Computed values

| compound | space group | theory | result |
|---|---|---|---|
| ordered Ba<sub>0.5</sub>Sr<sub>0.5</sub>Sc<sub>2</sub>O<sub>4</sub> | P-31m | SevenNet-l3i5 (machine-learned potential) | frequency of the lowest Γ-point optical mode (negative values denote imaginary frequencies) -47.78 cm^-1 |
| SrHSeBr | P6<sub>3</sub>mc | N12 | frequency of the lowest Γ-point optical mode (negative values denote imaginary frequencies) 42.66 cm^-1; orientationally averaged electronic relative permittivity ε<sub>r</sub>,∞ 3.400; orientationally averaged refractive index in the long-wavelength limit 1.844; birefringence Δn (n<sub>e</sub> − n<sub>o</sub>) -0.075 |
| CaCu2Sn2 | I4/mmm | PBEsol | frequency of the lowest Γ-point optical mode (negative values denote imaginary frequencies) -43.08 cm^-1 |
| C<sub>5</sub>H<sub>5</sub>Br<sub>5</sub> | P2<sub>1</sub>/c | PET-OMAD-S+D3(BJ) (machine-learned potential) | frequency of the lowest Γ-point optical mode (negative values denote imaginary frequencies) 27.43 cm^-1 |